First-principles data

We ran HSE06 on r2SCAN+rVV10 geometries on antipolar orthorhombic (Pbca) Hf0.5Zr0.5O2 with Ge on 6.25% of the cation sites (clamped to the polar phase's (111) plane at 0% biaxial strain, in its own lowest orientation, one quasi-random Hf15Zr15Ge2O64 cell) (remark: not checked against measurements) and found that its energy relative to the polar o-phase (Pca2_1) film is 25.1 meV per formula unit.

When antipolar orthorhombic (Pbca) ZrO2 doped with 6.25 cat.% Ti (clamped to the polar phase's (001) plane at -3% biaxial strain, in its own lowest orientation, one quasi-random Zr30Ti2O64 cell) is calculated with LDA (remark: not checked against measurements), the energy relative to the polar o-phase (Pca2_1) film is -85.0 meV per formula unit.

We ran LDA on Al-substituted polar orthorhombic HfO2 with Al on 6.25% of cation sites and 1.56% of the O sites vacant to compensate it (clamped to the polar phase's (001) plane at 0% biaxial strain, in its own lowest orientation, one quasi-random Hf30Al2O63 cell) (remark: not checked against measurements) and found that its energy relative to the polar o-phase (Pca2_1) film is 0.0 meV per formula unit.

We ran HSE06 on r2SCAN+rVV10 geometries on Gd-substituted polar orthorhombic Hf0.5Zr0.5O2 with Gd on 6.25% of cation sites and 1.56% of the O sites vacant to compensate it (clamped to the polar phase's (111) plane at +1% biaxial strain, in its own lowest orientation, one quasi-random Hf15Zr15Gd2O63 cell) (remark: not checked against measurements) and found that its energy relative to the polar o-phase (Pca2_1) film is 0.0 meV per formula unit.

When t-phase HfO2 (P42/nmc) with 3.12% Ba (cation-site basis) and 1.56% compensating O vacancies (O-site basis) (clamped to the polar phase's (001) plane at 0% biaxial strain, in its own lowest orientation, one quasi-random Hf31BaO63 cell) is calculated with r2SCAN+rVV10 (remark: this method missed its lab check; the tetragonal cell is distorted, and is tetragonal only on average), the energy relative to the polar o-phase (Pca2_1) film is 77.1 meV per formula unit.

We ran HSE06 on r2SCAN+rVV10 geometries on polar orthorhombic (Pca21) HfO2 (clamped to the polar phase's (011) plane at +1% biaxial strain, in its own lowest orientation) (remark: not checked against measurements) and found that its energy relative to the polar o-phase (Pca2_1) film is 0.0 meV per formula unit.

When antipolar orthorhombic (Pbca) ZrO2 doped with 3.12 cat.% Ca, charge-compensated by oxygen vacancies on 1.56% of the O sites (clamped to the polar phase's (001) plane at +1% biaxial strain, in its own lowest orientation, one quasi-random Zr31CaO63 cell) is calculated with HSE06 on r2SCAN+rVV10 geometries (remark: not checked against measurements), the energy relative to the polar o-phase (Pca2_1) film is -9.3 meV per formula unit.

We ran LDA on antipolar orthorhombic (Pbca) HfO2 with Ce on 6.25% of the cation sites (clamped to the polar phase's (111) plane at -2% biaxial strain, in its own lowest orientation, one quasi-random Hf30Ce2O64 cell) (remark: not checked against measurements) and found that its energy relative to the polar o-phase (Pca2_1) film is -14.5 meV per formula unit.

When the P21/c monoclinic phase of Hf0.5Zr0.5O2 with Si dopants occupying 6.25% of cation sites (clamped to the polar phase's (001) plane at -3% biaxial strain, in its own lowest orientation, one quasi-random Hf15Zr15Si2O64 cell) is calculated with r2SCAN+rVV10 (remark: not checked against measurements; the monoclinic phase is strongly distorted), the energy relative to the polar o-phase (Pca2_1) film is -29.0 meV per formula unit.

We ran r2SCAN on Sc-substituted polar orthorhombic Hf0.5Zr0.5O2 with Sc on 6.25% of cation sites and 1.56% of the O sites vacant to compensate it (clamped to the polar phase's (111) plane at -3% biaxial strain, in its own lowest orientation, one quasi-random Hf15Zr15Sc2O63 cell) (remark: not checked against measurements) and found that its energy relative to the polar o-phase (Pca2_1) film is -1.6 meV per formula unit.

We ran LDA on Ca-substituted polar orthorhombic Hf0.5Zr0.5O2 with Ca on 3.12% of cation sites and 1.56% of the O sites vacant to compensate it (clamped to the polar phase's (001) plane at -1% biaxial strain, in its own lowest orientation, one quasi-random Zr16Hf15CaO63 cell) (remark: not checked against measurements) and found that its energy relative to the polar o-phase (Pca2_1) film is 0.0 meV per formula unit.

We ran r2SCAN on antipolar orthorhombic (Pbca) Hf0.5Zr0.5O2 doped with 6.25 cat.% Ce (clamped to the polar phase's (111) plane at -1% biaxial strain, in its own lowest orientation, one quasi-random Hf15Zr15Ce2O64 cell) (remark: not checked against measurements) and found that its energy relative to the polar o-phase (Pca2_1) film is -9.7 meV per formula unit.

We ran r2SCAN+rVV10 on t-phase Hf0.5Zr0.5O2 (P42/nmc) with 6.25% Y (cation-site basis) and 1.56% compensating O vacancies (O-site basis) (clamped to the polar phase's (001) plane at -3% biaxial strain, in its own lowest orientation, one quasi-random Hf15Zr15Y2O63 cell) (remark: this method missed its lab check) and found that its energy relative to the polar o-phase (Pca2_1) film is -10.6 meV per formula unit.

When antipolar orthorhombic (Pbca) HfO2 doped with 3.12 cat.% Ca, charge-compensated by oxygen vacancies on 1.56% of the O sites (clamped to the polar phase's (111) plane at -1% biaxial strain, in its own lowest orientation, one quasi-random Hf31CaO63 cell) is calculated with PBEsol (remark: not checked against measurements), the energy relative to the polar o-phase (Pca2_1) film is -17.9 meV per formula unit.

When monoclinic (P21/c) ZrO2 (clamped to the polar phase's (001) plane at -3% biaxial strain, in its own lowest orientation) is calculated with r2SCAN+rVV10 (remark: not checked against measurements), the energy relative to the polar o-phase (Pca2_1) film is -27.4 meV per formula unit.

When Mg-substituted polar orthorhombic HfO2 with Mg on 3.12% of cation sites and 1.56% of the O sites vacant to compensate it (clamped to the polar phase's (001) plane at +3% biaxial strain, in its own lowest orientation, one quasi-random Hf31MgO63 cell) is calculated with LDA (remark: not checked against measurements), the energy relative to the polar o-phase (Pca2_1) film is -24.4 meV per formula unit.